According to RPBE, F diffusion along the Σ7 (321)[-111] symmetric tilt grain boundary in bcc W (remark: the same calculation in r2SCAN missed its lab check) has a segregation energy, E_seg, with respect to the most stable bulk site in W (negative for attraction) of -2.89 eV.

At the PBEsol level, perovskite BaTiO3:Sc,Nb (1 Sc_Ti + 1 Nb_Ti per 8 f.u.) (stress-free monoclinic Cm phase, most stable ordering found, pseudocubic frame with a ≤ b ≤ c) (remark: the same calculation in r2SCAN+rVV10 missed its lab check; the cell is polar, so this may be a frozen ferroelectric's response) shows a wavenumber of the soft transverse optical phonon polarised along a of 112 1/cm, a b-axis soft-mode frequency of 112 1/cm, a soft-mode frequency (E ∥ c) of 150 1/cm, a soft-mode share of the a-axis lattice permittivity of 0.13, a soft-mode fraction of the ionic dielectric constant along b of 0.13 and a Δε_soft/ε_ion along c of 0.14.

According to PBEsol, one adsorbed W atom on a (111)-oriented Pt substrate compressed by 1.5% along both in-plane directions (remark: the same calculation in r2SCAN+rVV10 missed its lab check on metal adatoms) has an adsorption energy relative to the free atom (negative = bound) of -6.720 eV.

According to r2SCAN ΔSCF on r2SCAN+rVV10 geometries, a C atom (bonded to H, C and 2 Co, and to 3 Mo of the surface) of intact adsorbed dicobalt hexacarbonyl tert-butylacetylene on adsorbate-free Mo(110) (adsorbate coverage of 0.65 per nm²) (remark: not checked against measurements; partly dissociated, with a bond stretched by over 18%) has a core-level C 1s binding-energy shift (relative to C bonded to H, C and 2 Co in gaseous CCTBA, after adding the adsorbate-free surface's work function) of -1.26 eV, an initial-state part of the C 1s shift (relative to C bonded to H, C and 2 Co in gaseous CCTBA, after adding the adsorbate-free surface's work function) of 1.04 eV and a final-state (screening) part of the C 1s shift (relative to C bonded to H, C and 2 Co in gaseous CCTBA, after adding the adsorbate-free surface's work function) of -2.30 eV.

According to LAK on r2SCAN geometries, an O atom (bonded to 3 In and 1 Ga at 2.10 to 2.36 Å) in amorphous indium gallium oxide with an atomic In:Ga ratio of 2:1 (no defects, quench #4) (remark: such values missed their lab check; a learned potential made the glass) has a ¹⁷O C_Q of 2.75 MHz.

At the optB86b-vdW on r2SCAN geometries level, Ge_i in VN (vanadium nitride) (P-6m2) (remark: not checked against measurements; it pushes an atom of N off its site) shows a dissolution energy of Ge, referenced to bulk Ge of 11.60 eV.

According to optB88-vdW//rev-vdW-DF2, SiH2Cl2* → SiHCl2* + H* on the Si-terminated NbSi2(10-12) surface with 7.8 CH3O/nm² preadsorbed (supercell area of 1.53 nm²) (remark: the same calculation in rev-vdW-DF2 missed its lab check on clean surfaces' barriers; the saddle has no imaginary mode on a rigid slab; the surface itself rearranges; the layer rearranges into a higher form than its reference, and a lower one may exist) has a transition-state energy relative to the gas-phase reactant of 1.18 eV.

At the B3LYP-D4/C-PCM level, the first Si-N cleavage intermediate (silicon nitride cluster model SiF3-N(SiH3)2, etching species OH⁻, aqueous) (6 further explicit waters, etchant at 1 mol/L, associative path; at this point: adduct) shows a Si–N(leaving group) distance of 1.746 angstrom, a Si–O bond distance (new bond) of 1.663 angstrom and a ∠(new bond, bond to LG) of 124 deg.

According to transition-state theory on RPBE with r2SCAN+rVV10's prefactor, one adsorbed Ir atom at a B-type step (triangular microfacet) of Ir(111) with an alternating Ir–Ta step edge (remark: the same calculation in r2SCAN+rVV10 missed its lab check on barriers; the added element's arrangement is assumed) has a terrace site-to-site jump frequency per path at 25 °C of 51000 s⁻¹ and a terrace site-to-site jump frequency per path at 100 °C of 1.8e+06 s⁻¹.

At the harmonic transition-state theory on RPBE//rev-vdW-DF2 level, the reaction MoI4* → MoI3* + I* on Si-terminated Mo3Si(110) precovered with 14.8 H per nm² (1.35 nm² cell) (remark: the layer rearranges into a higher form than its reference, and a lower one may exist; an adsorbed state may be short-lived; may be too fast, as any rise to the separated fragments isn't counted) shows a log₁₀ of the forward rate constant kf (s⁻¹) at 200 °C of 7.0, a log₁₀ of the forward rate constant kf (s⁻¹) at 300 °C of 8.0 and a log₁₀ of the forward rate constant kf (s⁻¹) at 400 °C of 8.8.

According to r2SCAN+rVV10, a shorted metal-ferroelectric-metal structure of Pca2_1 ZrO2(001) with Ir(110) as top and bottom electrodes (8 cation planes thick, fcc Ir strained to fit the film, abrupt single-domain model, polarization counted from cubic fluorite, polarized from bottom to top, with one O moved from the film's outermost layer into the electrode at the top interface, one per 80 Å², neutral cell, planes counted from the interface that the polarization points away from) (remark: not checked against measurements; an electrode reconstructed; the defect may be spread over several sites) has a DOS(EF) of cation plane 1 of 0.042 per eV per cation, a DOS(EF) of cation plane 2 of 0.0032 per eV per cation, a DOS(EF) of cation plane 3 of 0.00017 per eV per cation, a DOS(EF) of cation plane 4 of 1.2e-05 per eV per cation, a DOS(EF) of cation plane 5 of 2.4e-05 per eV per cation and a DOS(EF) of cation plane 6 of 0.00030 per eV per cation.

According to DD-PBE0, oxygen interstitial (O_i) in amorphous In-Ga oxide with In:Ga = 1:5 (at a site where it rests at charge 0 as a peroxide ion, with O bonded to Ga at 1.86 Å, Ga at 2.35 Å, and O bonded to Ga at 2.04 Å, Ga at 2.19 Å, In at 2.32 Å) (remark: a learned potential made the glass; not checked against measurements, and a related check on crystals missed; a single hole may be bound too weakly; one site in one model; includes a lasting rearrangement of the glass) has a trap depth Ec − Et (−1/0) of 1.44 eV, a trap depth Ec − Et (−2/−1) of 2.33 eV, a trap level Et − Ev (−1/0) of 3.02 eV and a trap level Et − Ev (−2/−1) of 2.12 eV.

At the HSE06 on r2SCAN geometries level, an O atom (bonded to 2 Ga and 1 Zn; 2.63 Å from the defect) at an O vacancy with one H 2.5 Å away (charge -1; as H on metal; the missing O was bonded to 2 Ga and 2 Zn; the metals nearest to the vacant site are Zn at 1.6 Å, Ga at 2.1 Å, Ga at 2.2 Å, Zn at 2.4 Å and Ga at 3.6 Å) in amorphous Ga-Zn oxide (Ga:Zn = 2:1) (remark: such values missed their lab check; a learned potential made the glass; metals trap two of the electrons) shows a ¹⁷O C_Q of 4.67 MHz.

According to rev-vdW-DF2, the band of the symmetric Ru-C stretch of C bonded to O and Ru (one mode per cell) at the reacting site before the step O-Ru(C5H5)(CO)2* + H2O → O-Ru(OH)(CO)2* + CpH (earlier: RuCpEt(CO)2 binds at O-H and loses Et as C2H6) on α-cristobalite SiO2(101) surface with 4.9 single silanol groups per nm² (1.6 nm² surface cell) has an avg. bond length (stretching bonds) of 1.876 angstrom.

According to r2SCAN+rVV10, a C atom (in C4F5; bonded to 2 C, and to O of the surface) of reacted hexafluorobutadiene (split into C4F5 (on O) and F (on Hf)) on aminated monoclinic HfO2(001), with 3.8 bridging NH2 and 3.8 bridging OH per nm² (coverage 0.95 per nm²) (remark: the surface is metastable, as it has a lower form; other products may be lower) has a length of the shortest carbon–carbon bond of 1.34 angstrom, a largest bonded C–C distance of 1.46 angstrom, a C(adsorbate)-O(surface) bond distance of 1.34 angstrom and a vertical offset Δz from the highest non-H atom of the pre-adsorption surface of 1.9 angstrom.

At the DD-RSH-CAM level, Pd on In's site in InAl3As4 (P-43m) (an ordered alloy) shows a highest stable charge state of 1 e.